Crystal  Case  Theory  Remark  E_a of the reverse step, with the products adsorbed apart as the reference [eV]  Transition-state energy referenced to the vapor-phase reactant [eV]
Si₂H₆ decomposition (Si₂H₆* → 2 SiH₃*) on Si-terminated Mo₃Si(110) predosed with 3.7 N(CH₃)₂ per nm²  slab cell with a surface area of 1.35 nm²  r2SCAN+rVV10//rev-vdW-DF2  the same calculation in rev-vdW-DF2 missed its lab check on clean surfaces' barriers; the layer rearranges into a higher form than its reference, and a lower one may exist; the search may have missed a lower arrangement of the layer  0.14  -1.43